formula; space group; theory; remark; largest atomic moment [μB]; magnetisation [T]; lead of parallel spins over the best other order [meV per magnetic atom]
NaMn11Ge11O32(CO4); P1, #1; HSE06; the magnetic order is undecided; 4.27; 0.07; -20
PaHfO4; P2/c; r2SCAN; -; 0.76; 0.00; -9
gadolinium titanium niobate; P21/c, #14; r2SCAN; the magnetic order is undecided; 6.86; 0.00; -1
K2CuV2O8; P4bm; r²SCAN+U; -; 1.11; 0.00; -2